Q: What does PBEsol+DMFT at 600 K with a fixed double counting give for monoclinic Ti₂CoSe₄ (space group C2/m, no. 12) (double counting: fixed, kelvin: 600)?
A: The magnetic ions' share of the states at the poorer edge of the gap by DMFT, taken as 0 if there is no gap or a wide band sets it is 0.0 %.

Task: estimate the r2SCAN result for Li3Ni4CoO8 (space group C2/m).
Answer: volume 8.4 Å³ per atom

Q: What does HSEsol give for tetragonal GaInLi₂Te₄ (space group I-42m, no. 121)?
A: The formation energy is -0.72 eV per atom.

Q: What does HSE06 give for triclinic SnKS₃ (space group P-1, no. 2)?
A: The calculated least direct gap is 2.49 eV.

Task: estimate the r2SCAN result for tetragonal Pt₃Fe₅N (space group I-4m2, no. 119).
Answer: largest atomic moment 3.30 μB, magnetisation 1.68 T, size of the spin polarisation at Fermi level 64 % and lead of parallel spins over the best other order 41 meV per magnetic atom

Q: What does r2SCAN give for monoclinic Ir₁₁Gd₂B₄ (space group C2/m, no. 12)?
A: The formation energy is -0.35 eV per atom.

Task: estimate the a learned potential, on a structure that the potential relaxed and DFT didn't result for K2Mn3Mo4O16 (space group P-3).
Answer: volume by a learned potential, on a structure that it relaxed and DFT didn't 16.82 Å³ per atom, formation energy by a learned potential, on a structure that it relaxed and DFT didn't -2.079 eV per atom and energy above rivals by a learned potential, on a structure that it relaxed and DFT didn't 74 meV per atom

Q: What does r2SCAN+U give for tetragonal CoCuBi₄O₈ (space group P-4, no. 81)?
A: The largest atomic moment is 2.56 μB, the magnetisation is 0.00 T and the lead of parallel spins over the best other order is -3 meV per magnetic atom.